We ran rev-vdW-DF2 on inward diffusion of B at the Si-terminated tetragonal WSi2(112) surface (1.2 B atoms/nm², from its most stable site up to 2.15 Å deep to that 2.15 to 4.3 Å deep) (remark: not checked against measurements; a lower route may have been missed; the saddle leads to a state with a displaced host atom) and found that its overall ΔE‡ (no ZPE correction) is 1.24 eV, its zero-point energy correction to the barrier is -0.02 eV and its prefactor of the rate constant at 300 °C is 7.3e+12 s⁻¹.
When the etch step *OH + *OH → *O + H2O(g) (H2O forming from OH and a neighbouring OH; once the site has reacted with 2 HF) on bare (001)-oriented monoclinic ZrO2 surface (1.07 nm² cell) is calculated with rev-vdW-DF2//r2SCAN+rVV10 (remark: not checked against measurements; a better way to the gas may need less; the initial surface may have a lower form; the surface is metastable, as it has a lower form), the overall energy barrier (largest increase from any state to a subsequent one, including desorption) is 2.10 eV.
We ran RPBE on rescaled rev-vdW-DF2 geometries on penetration of atomic chlorine into the silicon-terminated (011) surface of PtSi (axes b < a < c, 1.3 Cl atoms/nm², from its most stable site on the surface to that 2.37 to 4.73 Å deep) (remark: not checked against measurements; the saddle leads to a state with a displaced host atom) and found that its overall ΔE‡ (no ZPE correction) is 6.81 eV.
When the ligand transfer F* + BCl3 → Cl* + BFCl2, which hands Cl to a top Al atom (originally bonded to 2 O and 2 F) on fluorinated (0001)-oriented alpha-phase Al2O3, fluorine areal density 10.2×10¹⁴ cm⁻² (1.37 nm² cell) is calculated with HSE06-D3(BJ)//r2SCAN+rVV10 (remark: r2SCAN+rVV10 missed its lab check on barriers; a lower path may exist; a more strongly bound state lies off this path; the starting site has a lower form), the overall barrier including desorption (largest rise from any state to a later one) is 0.29 eV.
We ran r2SCAN+rVV10 on the ligand transfer Cl* + Sn(acac)2 → acac* + SnCl(acac), which hands acac to a top Zn atom (originally bonded to 4 Cl) on (100) surface of δ-ZnCl2 (1.82 nm² cell) (remark: this method missed its lab check on barriers; a lower path may exist; includes a rearrangement after desorption; no saddle was found) and found that its overall barrier including desorption (largest rise from any state to a later one) is 1.09 eV.
When the reaction O-H* + SiH(NMe2)3 → O-SiH(NMe2)2* + HNMe2 (first ligand exchange) on wurtzite-phase ZnO(0001) ALD starting surface with 5.6 bridging hydroxyls (OH) per nm² (1.08 nm² cell) is calculated with rev-vdW-DF2//r2SCAN+rVV10 (remark: r2SCAN+rVV10 missed its lab check on barriers; a higher saddle may lie on the way; a more strongly bound state lies off this path; the path ends above the lowest product, and the step's own rise may be far lower; the polar slab has an unscreened field), the overall energy barrier including desorption (largest rise from any state to a later one) is 0.88 eV.
When F migration toward the interior of NiSi at its Ni/Si-terminated (111) facet (axes b < a < c, the most weakly bound atom of an adsorbed layer of 10.4 F atoms/nm² (8 per cell), with the others left on the surface, from its most stable site on the surface to that up to 2.15 Å deep) is calculated with BEEF-vdW on rescaled rev-vdW-DF2 geometries (remark: not checked against measurements; metastable, as a structure with a displaced host atom lies lower; the saddle leads to a state with another adatom moved), the overall ΔE‡ (no ZPE correction) is 3.32 eV.
We ran rev-vdW-DF2//r2SCAN+rVV10 on the ligand transfer F* + Zn(C2H5)2 → C2H5* + ZnF(C2H5), which hands C2H5 to a top Al atom (originally bonded to 5 F) on α-AlF3(01-12) at its fivefold-coordinated site (1.92 nm² cell) (remark: r2SCAN+rVV10 missed its lab check on barriers; a lower path may exist; the product has a lower form) and found that its overall barrier including desorption (largest rise from any state to a later one) is 2.61 eV.
When the reaction O-H* + Sn(NMe2)4 → O-Sn(NMe2)3* + HNMe2 (first ligand exchange) on hydroxylated monoclinic HfO2(-111) surface with terminal and bridging OH densities of 2.3 and 2.3 nm⁻², respectively (1.31 nm² cell) is calculated with ωB97M-V//r2SCAN+rVV10 (remark: r2SCAN+rVV10 missed its lab check on barriers; the path ends above the lowest product, and the step's own rise may be far lower), the overall energy barrier including desorption (largest rise from any state to a later one) is 0.65 eV.
When the ligand transfer F* + HBr → Br* + HF, which hands Br to a top In atom (originally bonded to 3 O and 3 F) on F-terminated bixbyite In2O3(111) (3.4 F nm⁻²) (1.78 nm² cell) is calculated with r2SCAN+rVV10 (remark: this method missed its lab check on barriers; a barrierless path may exist; a more strongly bound state lies off this path; the reagent may bind far more strongly at the surface's O), the overall barrier including desorption (largest rise from any state to a later one) is 0.65 eV.
When the reaction N-H* + Zr(OMe)4 → N-Zr(OMe)3* + MeOH (first ligand exchange) on β-Si3N4(0001) slab with 6.0 NH2 and 6.0 NH surface sites per nm² (1.50 nm² cell) is calculated with HSE06-D3(BJ)//r2SCAN+rVV10 (remark: r2SCAN+rVV10 missed its lab check on barriers; the path ends above the lowest product, and the step's own rise may be far lower), the overall energy barrier including desorption (largest rise from any state to a subsequent one) is 1.29 eV.
When the etch step (*O)3Si(OH) + HF(g) + H2O(g) → (*O)2SiF(OH) + *OH + H2O(g) (HF breaking the Si-O back bond, with H2O as the proton's relay) on amorphous SiO2 with 2.1 OSiMe3 and 2.1 OH per nm² (at the Si that starts bonded to O at 1.60, O at 1.61, O at 1.62 and O at 1.65 Å, whose 1.61 Å bond breaks, 1.45 nm² cell) is calculated with RPBE//r2SCAN+rVV10 (remark: r2SCAN+rVV10 missed its lab check on barriers; a better way to the gas may need less; a higher saddle may lie on the way; a lower path may exist; one patch of a glass that a learned potential made; one site of one small amorphous model), the overall energy barrier (largest increase from any state to a subsequent one, including desorption) is 1.95 eV.
When near-surface F out-diffusion in Mo(111) (the most weakly bound atom of an adsorbed layer of 9.7 F atoms/nm² (5 per cell), with the others left on the surface, from its most stable site 2.15 to 4.3 Å deep to that up to 2.15 Å deep) is calculated with RPBE on rescaled rev-vdW-DF2 geometries (remark: not checked against measurements; metastable, as a structure with another adatom moved lies lower), the overall ΔE‡ (no ZPE correction) is 0.22 eV.
When inward diffusion of F at the W(100) surface (1.2 F atoms/nm², from its most stable site on the surface to that up to 2.15 Å deep) is calculated with rev-vdW-DF2 (remark: not checked against measurements), the overall ΔE‡ (no ZPE correction) is 6.72 eV, the zero-point energy correction to the barrier is 0.01 eV and the prefactor of the rate constant at 300 °C is 6.9e+11 s⁻¹.
When near-surface B out-diffusion in Ru(10-11) (1.5 B atoms/nm², from its most stable site 2.15 to 4.3 Å deep to that up to 2.15 Å deep) is calculated with RPBE on rescaled rev-vdW-DF2 geometries (remark: not checked against measurements), the overall ΔE‡ (no ZPE correction) is 1.59 eV.
When the ligand transfer F* + SiCl2(CH3)2 → Cl* + SiFCl(CH3)2, which hands Cl to a top Sc atom (originally bonded to 6 F) on ScF3(100) surface at a six-coordinate site (1.62 nm² cell) is calculated with HSE06-D3(BJ)//r2SCAN+rVV10 (remark: r2SCAN+rVV10 missed its lab check on barriers; a lower path may exist; a more strongly bound state lies off this path; other bonds change too; the barrier may be largely the molecule's release from another site; the saddle covers only part of the step), the overall barrier including desorption (largest rise from any state to a later one) is 1.00 eV.
We ran r2SCAN+rVV10 on rescaled rev-vdW-DF2 geometries on Cl diffusing inward at the Al-terminated γ-TiAl(110) surface (indices of the four-atom cell, 1.5 Cl atoms/nm², from its most stable site on the surface to that up to 2.15 Å deep) (remark: not checked against measurements; the slab may have a lower magnetic state; the saddle leads to a state with a displaced host atom) and found that its overall ΔE‡ (no ZPE correction) is 4.33 eV.
When outward migration of N at the Si-terminated (021) surface of C49-TiSi2 (axes a < c < b, the most weakly bound atom of an adsorbed layer of 4.9 N atoms/nm² (4 per cell), with the others left on the surface, from its most stable site 2.37 to 4.73 Å deep to that up to 2.37 Å deep) is calculated with rev-vdW-DF2 (remark: not checked against measurements; the real surface would probably be partly covered by its own adatoms; a lower minimum on the inner side makes the barrier from there higher), the overall ΔE‡ (no ZPE correction) is 1.46 eV, the zero-point energy correction to the barrier is -0.04 eV and the prefactor of the rate constant at 300 °C is 9.3e+12 s⁻¹.
We ran r2SCAN+rVV10 on the etch step (*Ge)GeF3 + F(g) → *Ge• + GeF4(g) (F• breaking the last Ge-Ge back bond; once the site has reacted with 2 F2) on Si0.5Ge0.5(100)-(2×1), with one F on each dimer atom (1.22 nm² cell) (remark: this method missed its lab check on barriers; no saddle was found; one random arrangement of the alloy; other bonds change too; semilocal DFT tends to lower or remove radicals' barriers) and found that its overall barrier including desorption (largest rise from any state to a later one) is 0.65 eV.
We ran HSE06-D3(BJ)//r2SCAN+rVV10 on the ligand transfer F* + AlCl(CH3)2 → Cl* + AlF(CH3)2, which hands Cl to a top La atom (originally bonded to 9 F; already with 1 Cl in place of as many F) on LaF3(0001) (1.33 nm² cell) (remark: r2SCAN+rVV10 missed its lab check on barriers; a higher saddle may lie on the way; a lower path may exist; a more strongly bound state lies off this path; other bonds change too; the ligand ends on another atom; the products lie above the transition state; the saddle covers only part of the step; the saddle may be that of another motion) and found that its overall barrier including desorption (largest rise from any state to a later one) is 1.53 eV.
We ran r2SCAN+rVV10 on the ligand transfer F* + SiCl2(CH3)2 → Cl* + SiFCl(CH3)2, which hands Cl to a top Hf atom (originally bonded to 6 F) on amorphous HfF4 (1.39 nm² cell) (remark: this method missed its lab check on barriers; a more strongly bound state lies off this path; one site of one small amorphous model) and found that its overall barrier including desorption (largest rise from any state to a later one) is 0.75 eV.
When N diffusing outward at the Ni(111) surface in the ferromagnetic state (2.1 N atoms/nm², from its most stable site up to 2.15 Å deep to that on the surface) is calculated with RPBE on rescaled rev-vdW-DF2 geometries (remark: the same calculation in rev-vdW-DF2 missed its lab check), the overall ΔE‡ (no ZPE correction) is 0.49 eV.
When inward diffusion of F at the Si-terminated tetragonal MoSi2(112) surface (the most weakly bound atom of an adsorbed layer of 9.7 F atoms/nm² (8 per cell), with the others left on the surface, from its most stable site up to 2.15 Å deep to that 2.15 to 4.3 Å deep) is calculated with RPBE on rescaled rev-vdW-DF2 geometries (remark: not checked against measurements; a whole plane shifted sideways, so it may depend on the slab's size; a lower route may have been missed), the overall ΔE‡ (no ZPE correction) is 1.21 eV.
When penetration of atomic boron into the aluminum-terminated (100) surface of NiAl (1.5 B atoms/nm², from its most stable site on the surface to that up to 2.15 Å deep) is calculated with rev-vdW-DF2 (remark: not checked against measurements; the saddle leads to a state with a displaced host atom), the overall ΔE‡ (no ZPE correction) is 2.16 eV, the zero-point energy correction to the barrier is -0.03 eV and the prefactor of the rate constant at 300 °C is 8.1e+12 s⁻¹.